Within DFT (PBEsol), Mg2ZrTiO6 (P4/mmm, #123) is found to have a C33 of 345.6 GPa and a C44 of 55.09 GPa.
ordered Mg0.5Zn0.5O (Cmmm, #65) was studied in DFT (r2SCAN), where its lowest zone-center optical phonon frequency (negative if imaginary) equals 73.42 cm-1.
A 2D sheet of GeSb2S4 (keeping the GeSb2Se4 lattice) was studied in MS2 (remark: doubtful), where its work function Φ equals 5.29 eV.
Within DFT (r2SCAN), HfTiN (Pm) is found to have a mean density of states in a window of roughly ±0.4 eV centred on E_F of 0.438 states/eV per atom.
Within DFT (r2SCAN), HgZnS2 (Cm) (-3% uniaxial strain along [010]) is found to have a cell parameter a of 14.88 Å, a unit cell dimension b of 3.849 Å, a c lattice constant of 9.717 Å, a theoretical density of 6.122 g cm⁻³, a ⟨d_NN⟩ of 2.406 Å and a minimum first-shell distance around Hg of 2.509 Å.
Ba2ZrSnO6 (Fm-3m, #225) (applied [001]–[110] shear of +1.2%) was studied in DFT (r2SCAN) (remark: doubtful), where its effective mass of electrons equals 0.46 mₑ.
BAlAsSb (P3m1, #156) (4 GPa) was studied in DFT (PBEsol), where its V/N equals 19.6 A^3/atom.
hafnium pyrovanadate (Pa-3, #205) was studied in DFT (PBEsol), where its calculated minimum direct band gap equals 2.635 eV.
NiSbTe4 (P2/m, #10) was studied in revTPSS, where its mean density of states in a window of roughly ±0.2 eV centred on E_F equals 0.577 states/eV per atom.
InGa3Se4 (P3m1) was studied in PET-OMAD-S+D3(BJ) (machine-learned potential), where its lowest zone-center optical phonon frequency (negative if imaginary) equals 26.49 cm-1.
Ru2NiCu (Cm) was studied in DFT (LDA), where its V/N equals 12.0 A^3/atom.
cobalt aluminide (R-3m, #166) was studied in DFT (PBEsol), where its mean density of states in a window of roughly ±0.2 eV centred on E_F equals 0.886 states/eV per atom, its average v_F equals 3.450 10⁵ m/s, its spin polarisation of the electronic states near the Fermi level equals -33.69 %, its maximum local spin moment equals 0.710 μB and its ΔE relative to Cm equals 133.4 meV/atom.
Within SCAN, rock-salt VC (Fm-3m) (+1% biaxial strain in the (001) plane) is found to have a mean density of states in a window of roughly ±0.2 eV centred on E_F of 0.551 states/eV per atom, an average v_F of 4.818 10⁵ m/s, an energy difference ΔE with respect to the unstrained lattice of 4.628 meV/atom and a direction-averaged in-plane stress σ_ip (positive for tension) of 8.101 GPa.
Within DFT (PBE), Fe5CoPtNi (P4/mmm, #123) (uniaxial ε_[010] = +1.6%, ε_⊥ = 0) is found to have a mean density of states in a window of roughly ±0.2 eV centred on E_F of 0.965 states/eV per atom, a spin polarisation of the electronic states near the Fermi level of -54.12 % and a maximum local spin moment of 2.674 μB.
Within PET-OMat-S (machine-learned potential), InB5N5P (P3m1) (remark: doubtful: it includes the strain energy of another functional's geometry) is found to have a formation enthalpy of -0.13 eV per atom.
Within DFT (PBE), HfZr2SnO8 (Amm2) (-0.5% biaxial strain in the (010) plane) is found to have a cell parameter a of 3.571 Å, a unit cell dimension b of 7.306 Å, a c lattice constant of 10.63 Å, a theoretical density of 7.277 g cm⁻³, a ⟨d_NN⟩ of 2.057 Å and a minimum first-shell distance around Sn of 2.054 Å.
Within LAK, a 2D sheet of antimony triselenide is found to have an ionization potential of 5.29 eV.
RbSrLaTeO6 (F-43m, #216) (under biaxial strain of -0.8% in the (111) plane) was studied in DFT (PBE) (remark: doubtful: the cells may differ in a second way, such as a distortion that only some of them made, so their differences needn't come from the stated change), where its energy difference ΔE with respect to the unstrained lattice equals -6.395 meV/atom and its direction-averaged in-plane stress σ_ip (positive for tension) equals 1.240 GPa.
ordered HfS1.5Se0.5 (P3m1, #156) was studied in MACE-MPA-0+D3(BJ) (machine-learned potential), where its V/N equals 22.3 A^3/atom.
willemite-II Si3N4 (I-43d) (at 20 GPa) was studied in DFT (PBE), where its cell parameter a equals 6.338 Å, its theoretical density equals 3.659 g cm⁻³, its ⟨d_NN⟩ equals 1.718 Å, its minimum first-shell distance around N equals 1.718 Å, its first-shell N bond distance (max.) equals 1.718 Å and its relative volume change equals -6.771 %. Experimentally, Si3N4 (β, hexagonal, P63/m) at ambient pressure has a density of 3.19 g/cm³ (theoretical density).
Within optB86b-vdW, NiCu2 (Fm-3m, #225) is found to have a longitudinal sound velocity v_l (polycrystalline) of 4.201 km s⁻¹, a shear sound speed (polycrystalline) of 0.999 km s⁻¹ and an elastic Debye temperature θ_D of 142.9 K.
Within DFT (PBE), Ru5Ir (P-6m2, #187) is found to have a mean density of states in a window of roughly ±0.2 eV centred on E_F of 0.815 states/eV per atom.
Within HSE03, manganese telluride (P63/mmc, #194) is found to have a net magnetization of 0.00 μB/atom.
Sc2InN3 (C2/m, #12) was studied in DFT (LDA), where its V/N equals 11.3 A^3/atom.